Calculated properties

Compound	Symmetry	System	Method	Remark	Result	observed
orthorhombic Ni6TiSi2Ge2	Amm2, orthorhombic	-	MACE-MPA-0 (machine-learned potential)	-	Voigt–Reuss–Hill shear modulus 62.38 GPa; E_VRH 166.1 GPa; maximum phonon frequency at Γ (simulation cell) 391.4 1/cm; mixing energy relative to Ni6TiGe4 and Ni6TiSi4 in the P-6m2 structure -18.16 meV per atom; VRH Poisson's ratio 0.332; polycrystalline longitudinal sound velocity 5.840 km s⁻¹	-
tetragonal Ba2Pt3PdZn4	P-4m2, tetragonal	neutral Zn-on-Pt antisite defect (ZnPt) (4-fold site), 30-atom simulation cell, with respect to the elemental phases	DFT-HSE06	doubtful: it includes the strain energy of another functional's geometry	formation enthalpy 1.49 eV	-
orthorhombic MgPb2SSe2	Imm2, orthorhombic	(100) face, d_slab = 8.1 Å	r²SCAN+SOC	-	ionization potential (IP) 4.86 eV	-
trigonal Mg7In2Ga	P3m1, trigonal	-	BEEF-vdW	-	density of states within about 0.4 eV of the Fermi energy 0.368 states/eV per atom	-
rhombohedral ordered Zr0.5Ti0.5As	R3m, rhombohedral	neutral Ti monovacancy (VTi), 28-atom host supercell	DFT-r2SCAN	-	mean outward displacement of first-shell atoms from the defect site 0.003 Å; largest host-atom relaxation distance 0.143 Å	-
monoclinic SrCu2In5	C2/m, monoclinic	(001) face, d_slab = 4.0 Å	DFT (LDA)	-	E_vac − EF 4.14 eV	-
Ti2CrCN2	Immm	(001) surface, 13.3 Å film	r²SCAN+rVV10	-	E_vac − EF 3.39 eV	-
monoclinic SrMg3SnN4	Cm, monoclinic	(010) face, d_slab = 6.9 Å	DFT-r2SCAN	-	E_surf 1.58 J/m²	-
6H-SiC	P6_3mc, hexagonal	substitutional Be on the Si site (BeSi) (site 3 of 3), 1 out of 24	SCAN+rVV10	-	calculated largest energy gap near the Fermi level 1.821 eV; calculated energy gap between occupied and unoccupied states 0.000 eV	undoped SiC (6H, P63mc): band gap = 3.03 eV
monoclinic Au3GaSn	P2_1/m, monoclinic	-	MACE-MPA-0 (machine-learned potential)	without LO-TO splitting	highest optical phonon frequency at Γ 143 1/cm	-
hexagonal La2O3	P-3m1, trigonal	substitutional Pb on the La site (PbLa), 1 out of 18	DFT-HSE06	doubtful: it includes the strain energy of another functional's geometry	substitution energy 7.40 eV	-
hexagonal Hf3RhPd2Al3	P-62m, hexagonal	(10-10) face, d_slab = 12.4 Å	DFT-r2SCAN	-	E_surf 2.11 J/m²	-
monoclinic GeBiSbTe4	Pm, monoclinic	-	r²SCAN+rVV10	-	CBM effective mass 0.21 m0	-
tetragonal Ag2HgO4	I4_1/a, tetragonal	-	TASK	-	calculated energy band gap 0.96 eV	-
La6NiSn2	Fm-3m	(111) surface, 17.6 Å film	DFT-PBEsol	-	E_surf 0.73 J/m²	-
orthorhombic TiSi2C3	Imm2, orthorhombic	(100) face, d_slab = 9.4 Å	DFT-r2SCAN	-	E_vac − E_CBM 3.73 eV	-
cubic Cu6BiO8	Fm-3m, cubic	neutral O monovacancy (VO), 30-atom host supercell	DFT-PBEsol	-	density of states within about 0.4 eV of the Fermi energy 0.556 states/eV per atom	-
SrRhO6At	P312	neutral Sr interstitial, 27-atom cell, from the pure elements	DFT-r2SCAN	-	formation enthalpy -3.01 eV	-
orthorhombic Sn7Ge2Si5	Imm2, orthorhombic	substitutional Bi on the Sn site (BiSn) (site 6 of 7), 1 out of 14	DFT-HSE06	-	density of states within about 0.4 eV of the Fermi energy 0.175 states/eV per atom	-
Ca3Ag2F8	P2/m	-	r²SCAN+D3(BJ)-ATM	-	CBM effective mass 0.98 m0	-
orthorhombic ordered InP0.75Sb0.25	Pmm2, orthorhombic	neutral Sb monovacancy (VSb), 32-atom host supercell	DFT-r2SCAN	doubtful: the result may have an error that comes from the set-up or the analysis	maximum local spin moment 0.072 Bohr magnetons	-
monoclinic Pd2InSb	P2_1/c, monoclinic	(001) face, d_slab = 9.2 Å	DFT-HSE06	doubtful: it includes the strain energy of another functional's geometry	E_surf 1.17 J/m²	-
Mg4Pd5Bi4	R3m	-	PET-OMat-S (machine-learned potential)	-	bulk modulus K 74 GPa	-
orthorhombic ordered InP0.5As0.5	Pmm2, orthorhombic	neutral In monovacancy (VIn) (site 3 of 5), 32-atom host supercell	PBEsol+SOC	doubtful: the moment doesn't fit the electron count, so bands are partly filled on this k-mesh	total magnetization of the cell 0.836 Bohr magnetons; maximum local spin moment 0.231 Bohr magnetons; maximum magnitude of the site-projected orbital moment 0.008 Bohr magnetons	-
Hf2Zr3C2N3	I4/mmm	-	DFT-PBEsol	-	density of states within about 0.2 eV of the Fermi energy 0.249 states/eV per atom	-
SrPd2As4	I4/mmm	-	DFT-r2SCAN	-	cell volume per atom 23.1 Å³ per atom	-
hexagonal V5CAs3	P6_3/mcm, hexagonal	-	DFT-PBEsol	-	density of states within about 0.4 eV of the Fermi energy 0.860 states/eV per atom	-
β-Al2TiO5	-	substitutional Se on the Al site (SeAl), 1 out of 12	PET-OMat-S+D3(BJ) (machine-learned potential)	-	substitution energy 8.03 eV	-
CuPtCo2O4	P2/m	-	RPA@r²SCAN	-	mixing energy relative to PtCoO2 and CuCoO2 in the R-3m structure 37.57 meV per atom	-
rhombohedral BiNiF6	R-3, rhombohedral	substitutional Zn on the Ni site (ZnNi), 1 out of 4	DFT-PBEsol	-	density of states within about 0.4 eV of the Fermi energy 0.225 states/eV per atom; maximum local spin moment 0.654 Bohr magnetons	-
rhombohedral Bi2S3	R-3c, rhombohedral	(0001) face, d_slab = 9.3 Å	DFT (LDA)	-	calculated lowest direct band-gap energy E_dir 1.084 eV	Bi2S3 (Pnma): smallest direct gap = 1.7 eV (electrodeposited film)
NiAs-type NbS	-	(10-10) face, d_slab = 8.5 Å	DFT-HSE06	-	density of states within about 0.2 eV of the Fermi energy 0.390 states/eV per atom	-